DFT results

DFT-HSE06 predicts that V3Cr2W7 [Immm] (+1.2% biaxial strain in the (100) plane) has a density of states within about 0.4 eV of the Fermi level of 0.411 states/eV per atom, an energy relative to the unstrained cell of 5.738 meV/atom and a mean in-plane stress, positive in tension of 5.241 GPa. r²SCAN+D3(BJ)-ATM gives LuO2Sb [C2/m, No. 12] a density of states within about 0.4 eV of the Fermi level of 0.176 states/eV per atom. DFT-r2SCAN predicts that AlBGaInSb4 [Pm, No. 6] has a density of states within about 0.4 eV of the Fermi level of 0.062 states/eV per atom, a highest zone-centre vibration of the computed cell of 486.0 cm⁻¹ and an energy of mixing from InGaAl2Sb4 and InGaB2Sb4 in the Amm2 structure of 36.25 meV/atom. DFT-PBEsol gives Ta2PdSi2 [Immm] a density of states within about 0.4 eV of the Fermi level of 0.311 states/eV per atom and a highest zone-centre vibration of the computed cell of 506.5 cm⁻¹. optB88-vdW predicts that Ca2Zn4B4ON [Cmmm] has a density of states within about 0.4 eV of the Fermi level of 0.234 states/eV per atom. mBEEF predicts that CaGa2PdSn [Fmm2, No. 42] has a density of states within about 0.4 eV of the Fermi level of 0.346 states/eV per atom. DFT-HSE06 gives PbPt2Sn [P-6m2, No. 187] a density of states within about 0.4 eV of the Fermi level of 0.345 states/eV per atom, a highest zone-centre vibration of the computed cell of 182.8 cm⁻¹ and an energy of mixing from PtSn and PtPb in the P63/mmc structure of 13.54 meV/atom. DFT-HSE06 predicts that Au3Sn6BiSb2 [C2/m] has a density of states within about 0.4 eV of the Fermi level of 0.397 states/eV per atom. vdW-DF2 predicts that Ag2CuAuSb2 [P-4m2] has a density of states within about 0.4 eV of the Fermi level of 0.391 states/eV per atom and a highest zone-centre vibration of the computed cell of 123.2 cm⁻¹. DFT-r2SCAN gives Al6CuPdSr2 [Amm2, No. 38] a density of states within about 0.4 eV of the Fermi level of 0.383 states/eV per atom, a highest zone-centre vibration of the computed cell of 312.9 cm⁻¹ and an energy of mixing from SrPdAl3 and SrCuAl3 in the I4mm structure of -1.093 meV/atom. DFT-r2SCAN gives LaNiGe3 [Fmm2] a density of states within about 0.4 eV of the Fermi level of 0.254 states/eV per atom. r²SCAN+SOC predicts that Zr2CN [P3m1] (on the lattice of Ti2CN) has a density of states within about 0.4 eV of the Fermi level of 0.195 states/eV per atom. OFR2 predicts that Sr2CuO2Se [P4/mmm] has a density of states within about 0.4 eV of the Fermi level of 0.244 states/eV per atom. vdW-DF-C09 gives Ta2Co [I4/mcm] a density of states within about 0.4 eV of the Fermi level of 0.929 states/eV per atom. DFT-PBEsol gives Co2FeIn4 [I4/mmm, No. 139] (remark: doubtful) a density of states within about 0.4 eV of the Fermi level of 0.713 states/eV per atom, a spin polarisation near the Fermi level of -17.17 % and a largest spin moment on one atom of 1.639 μB. HSE12s gives As2ScSi2Zr [P4mm, No. 99] a density of states within about 0.4 eV of the Fermi level of 0.413 states/eV per atom. DFT-HSE06 predicts that HfMg2Zn2Zr7 [I4mm, No. 107] (under uniaxial strain of +2% in the [001] direction) has a density of states within about 0.4 eV of the Fermi level of 0.610 states/eV per atom, an energy relative to the unstrained cell of 1.355 meV/atom and a uniaxial stress, positive in tension of 0.792 GPa. WC predicts that Pt2YZn3 [Cmmm, No. 65] has a density of states within about 0.4 eV of the Fermi level of 0.457 states/eV per atom. r²SCAN+SOC gives ScV10Zr [C2/m, No. 12] a density of states within about 0.4 eV of the Fermi level of 1.497 states/eV per atom. optB88-vdW predicts that TiV3 [Cmmm, No. 65] has a density of states within about 0.4 eV of the Fermi level of 1.668 states/eV per atom. GFN1-xTB (tight binding) gives SeZr2 [Cmcm, No. 63] (remark: doubtful: it relaxed to a cell whose proportions differ from the given one's by over 8%) a density of states within about 0.4 eV of the Fermi level of 4.255 states/eV per atom. DFT (LDA) predicts that HfSe3TeW [P3m1, No. 156] has a density of states within about 0.4 eV of the Fermi level of 0.363 states/eV per atom. DFT-PBEsol gives AsCu3S4 [Pmn21, No. 31] (+1% equibiaxial strain in (100), other strain components zero) a density of states within about 0.4 eV of the Fermi level of 0.239 states/eV per atom, an energy relative to the unstrained cell of 2.242 meV/atom and a mean in-plane stress, positive in tension of 1.946 GPa. DFT-r2SCAN gives Co2VZr3 [Fmm2, No. 42] a density of states within about 0.4 eV of the Fermi level of 1.213 states/eV per atom and a highest zone-centre vibration of the computed cell of 226.9 cm⁻¹.